Computed values

Formula; Symmetry; Case; Theory; Remark; Calculated band gap [eV]
MnZnF₄; P1̄, triclinic; -; r2SCANh; not the ground state; 3.12
Lu₃CP; Cmcm, orthorhombic; with the lattice vectors of Sc₃CP; r²SCAN; -; 0.00
potassium oxopentachloromolybdate(V); I4mm, tetragonal; -3% axial strain in the [100] direction; ωB97X; -; 7.74
PbSn₄HgSe₆; P2/m, monoclinic; +2% isotropic strain within the (010) plane; v2-sregTM; -; 0.00
TaVP2O10; P4mm; at 2 GPa; DD-RSH-CAM; -; 4.37
CaEuFe4Si4; Cmmm; -; r²SCAN; doubtful: it relaxed to a cell whose proportions differ from the given one's by over 8%; 0.00
CrNb₄; C2/m, monoclinic; -; GGA-PBEsol; -; 0.00
BaPdS₂; Cmcm, orthorhombic; -3% equibiaxial strain in (001), other strain components zero; PBE0; -; 2.17
BaGe4O9; P321; -0.8% biaxial strain in the (11-20) plane; r²SCAN; -; 4.08
Mg₆SeS₂Te₃; P31m, trigonal; +0.5% isotropic strain within the (0001) plane; HSE; -; 2.47
Tl₂CuNiCl₆; P3̄m1, trigonal; -; WC; -; 0.00
Be₂SSe; I4̄2d, tetragonal; -1% isotropic strain within the (100) plane; TASK; -; 3.90